Computed values

(2×2)-O/Ru(0001) (0.25 ML, hcp hollow), I atom (bonded to Hf) of intact adsorbed HfI4, coverage 0.99 per nm² | RPBE ΔSCF on r2SCAN+rVV10 geometries (remark: not checked against measurements; partly dissociated, with a bond stretched by over 18%; a bond of the surface opens) | I 3d5/2 core-electron binding energy shift (ΔCEBE) relative to I bound to Hf in an isolated HfI4 molecule once the adsorbate-free substrate's work function is added: -1.94 eV
(2×2)-O_fcc/Ir(111) at θ_O = 0.25, I atom (bonded to 3 Ir of the surface) of reacted SiH2I2 (split into HISi (on Ir and O), OH (with O from the slab, with no bond to the surface) and I (on Ir)), coverage 0.98 per nm² | PBEsol ΔSCF on r2SCAN+rVV10 geometries (remark: not checked against measurements; other products may be lower) | I 3d5/2 core-electron binding energy shift (ΔCEBE) relative to I bound to Si in an isolated SiH2I2 molecule once the adsorbate-free substrate's work function is added: -1.43 eV